Computed values

## wurtzite GaN (space group P63mc), interstitial Pt, charge +1, spin 1/2, about C1 symmetry
DD-PBE0 on HSE06 geometries results
net spin on all the Ga atoms: 0.01 electrons
net spin on all the N atoms: 0.66 electrons
net spin on all the Pt atoms: 0.34 electrons